Cu (Fm-3m), Sb on Cu's site; RPBE on r2SCAN geometries (remark: not checked against measurements); E_sol(Sb) vs. bulk Sb: 0.75 eV
Ta4N5 (I4/m), Ru on N's site, the lowest of the inequivalent sites; optB86b-vdW on r2SCAN geometries (remark: not checked against measurements); heat of solution of ruthenium (references: bulk Ru, N₂): 4.16 eV
intermetallic Ni₂Al₃ (P3̄m1), magnesium substitutional on nickel (Mg_Ni); optB86b-vdW on r2SCAN geometries (remark: not checked against measurements); dissolution energy of Mg with elemental bulk Mg and Ni as reference states: 2.59 eV
ZrB2 (P6/mmm), Os on Zr's site; r2SCAN (remark: not checked against measurements; may not be converged with the cell's size); dissolution energy of Os with elemental bulk Os and Zr as reference states: 5.34 eV
additional tungsten atom in the amorphous Ta₃N₅ matrix, charge state +2, EF at midgap, averaged over the lowest-energy site of each cell; r2SCAN (remark: not checked against measurements; a learned potential made the glass; charge or spin leaves the guest in some cells; the glass settled further in some cells); E_sol vs. bulk W: -2.77 eV; insertion energy relative to an isolated W atom: -10.69 eV
amorphous TiSi2O6, one Xe atom, at one cell's lowest site, centred 3.15 Å from the nearest atom of the undisturbed glass, closest contact Xe to O 3.36 Å; PBE0-D3(BJ) on r2SCAN+rVV10 geometries (remark: not checked against measurements; a learned potential made the glass; bonds of the glass change); insertion energy (from the gas phase, negative when bound): -0.27 eV
TiB2 (P6/mmm), interstitial N, most stable site, N taken from NH3 with release of H2; PBEsol on rescaled r2SCAN geometries (remark: not checked against measurements); solution energy without ZPE correction: 5.55 eV; ZPE-corrected solution energy (ZPE from r2SCAN): 5.17 eV
V₂AlC (vanadium aluminum carbide) (P6₃/mmc), Cl at a vacancy trap on the V sublattice, Cl coordinated by 3 V, one Al displaced from its lattice site onto the V sublattice, vacancy formation energy included, Cl from HCl releasing H₂, elemental V reference; r2SCAN+rVV10 on rescaled r2SCAN geometries (remark: not checked against measurements); solution energy without ZPE correction: 4.30 eV; ZPE-corrected solution energy (ZPE from r2SCAN): 4.30 eV
vitreous Ta₃N₅, one N2 molecule, lowest-energy site in one cell, centered 2.73 Å from the nearest atom of the pristine glass, shortest contact N–Ta 2.56 Å; r2SCAN on r2SCAN+rVV10 geometries (remark: not checked against measurements; a learned potential made the glass; for the intact gas, which may also react with the glass); insertion energy (from the gas phase, negative when bound): 0.26 eV
Pd₂Si (palladium silicide) (P6̄2m), magnesium substitutional on silicon (Mg_Si), energetically preferred site among the inequivalent ones; RPBE on r2SCAN geometries (remark: not checked against measurements); dissolution energy of Mg with elemental bulk Mg and Si as reference states: 0.12 eV
NbN (niobium nitride) (P6̄m2), manganese substitutional on niobium (Mn_Nb); RPBE on r2SCAN geometries (remark: not checked against measurements); dissolution energy of Mn with elemental bulk Mn and Nb as reference states: 2.07 eV
intermetallic RuAl (Pm3̄m), potassium substitutional on aluminum (K_Al), chemical-potential range limited by precipitation of the pure elements or by vacancies forming spontaneously, without other compounds as competing phases; RPBE on r2SCAN geometries (remark: not checked against measurements); K impurity formation energy in the Ru-rich limit, referenced to bulk K: 6.75 eV; K impurity formation energy in the Al-rich limit, referenced to bulk K: 8.02 eV
an extra Li atom in amorphous Ru46W28N26, relaxed from the largest voids, mean over sites; PBEsol on r2SCAN geometries (remark: not checked against measurements; a learned potential made the glass; the glass settled further at some sites); E_sol vs. bulk Li: -0.93 eV
vitreous LaAlO₃, one N2 molecule, lowest-energy site in one cell, centered 2.17 Å from the nearest atom of the pristine glass, shortest contact N–O 2.69 Å; rev-vdW-DF2 on r2SCAN+rVV10 geometries (remark: not checked against measurements; a learned potential made the glass; bonds of the glass change; counted from a lower form of the glass); insertion energy (from the gas phase, negative when bound): 0.49 eV
an extra Pd atom in amorphous Ru80P20, relaxed from the largest voids, mean over sites; r2SCAN (remark: not checked against measurements; a learned potential made the glass); E_sol vs. bulk Pd: 0.98 eV
intermetallic Ru₂Al₃ (I4/mmm), gold substitutional on ruthenium (Au_Ru), chemical-potential range limited by precipitation of the pure elements or by vacancies forming spontaneously, without other compounds as competing phases; PBEsol on r2SCAN geometries (remark: not checked against measurements); Au impurity formation energy in the Ru-rich limit, referenced to bulk Au: 0.48 eV; Au impurity formation energy in the Al-rich limit, referenced to bulk Au: -1.20 eV
additional rhodium atom in the amorphous Si₂N₂O matrix, charge state +3, EF at midgap, averaged over the lowest-energy site of each cell; PBEsol on r2SCAN geometries (remark: not checked against measurements; a learned potential made the glass; the guest binds to a flaw of the glass in some cells); E_sol vs. bulk Rh: 7.39 eV; insertion energy relative to an isolated Rh atom: 0.72 eV
W2C (P-31m), interstitial Re; PBEsol on r2SCAN geometries (remark: not checked against measurements); E_sol(Re) vs. bulk Re: 6.19 eV
additional tungsten atom in the amorphous LaAlO₃ matrix, charge state +2, EF at midgap, averaged over the lowest-energy site of each cell; HSE06 on r2SCAN geometries (remark: not checked against measurements; a learned potential made the glass); insertion energy relative to an isolated W atom: -5.08 eV
Mo3Al (Pm-3n), Au on Mo's site; optB86b-vdW on r2SCAN geometries (remark: not checked against measurements); dissolution energy of Au with elemental bulk Au and Mo as reference states: 1.73 eV
RhSi (Pnma), Br trapped at a vacancy of Si, Br next to 6 Rh and 4 Si, including the vacancy's formation, Br taken from Br2 gas, removed Si referred to the pure element; r2SCAN+rVV10 on rescaled r2SCAN geometries (remark: not checked against measurements); solution energy without ZPE correction: 3.24 eV; ZPE-corrected solution energy (ZPE from r2SCAN): 3.26 eV
additional rhodium atom in the amorphous LaAlO₃ matrix, charge state -1, EF at midgap, averaged over the lowest-energy site of each cell; r2SCAN (remark: not checked against measurements; a learned potential made the glass); E_sol vs. bulk Rh: 3.00 eV; insertion energy relative to an isolated Rh atom: -2.41 eV
Mo3Si (Pm-3n), K on Si's site; PBEsol on r2SCAN geometries (remark: not checked against measurements); dissolution energy of K with elemental bulk K and Si as reference states: 8.92 eV
Al3Sc (Pm-3m), Os on Sc's site, rich limits set by the pure elements or spontaneous vacancies, ignoring other compounds; PBEsol on r2SCAN geometries (remark: not checked against measurements); Os impurity formation energy in the Al-rich limit, referenced to bulk Os: 0.58 eV; Os impurity formation energy in the Sc-rich limit, referenced to bulk Os: 2.47 eV